DFT results

Crystal & Functional & Remark & Result \\
\hline
amorphous Si50K28Al16B6 oxide & r2SCAN & a learned potential made the glass & low-frequency dielectric constant 5.55 \\
amorphous Si0.72Y0.23Al0.05O0.87N0.66 & r²SCAN+rVV10 & a learned potential made the glass & mass density 3.431 g/cm^3; E-modulus 135 GPa; average cation coordination number 4.56; bond length (mean) 1.916 angstrom; formation energy per atom (E_form) -2.30 eV/atom \\
amorphous Sb40S37Se23 & r²SCAN with HSE06's shift & a learned potential made the glass & index of refraction at 1550 nm 2.981 \\
amorphous ZrO2-TiO2-BaO (molar ratio 50:30:20) & r2SCAN & a learned potential made the glass & low-frequency dielectric constant 19.9 \\
amorphous B0.44C0.21H0.35 (2.160 g/cc) & r²SCAN with HSE06's shift & a learned potential made the glass; this method failed a lab check: refractive index & index of refraction at 633 nm 2.759 \\
amorphous Ge5Se51Te44 & r2SCAN & a learned potential made the glass & low-frequency dielectric constant 18.3 \\
amorphous Ge25S75 & a learned potential & - & mass density 2.263 g/cm^3; number density n 32.29 atoms/nm³; ⟨CN⟩ 2.505 \\
amorphous Si0.52Al0.31B0.17O0.67N0.73 & r2SCAN & a learned potential made the glass & low-frequency dielectric constant 7.70 \\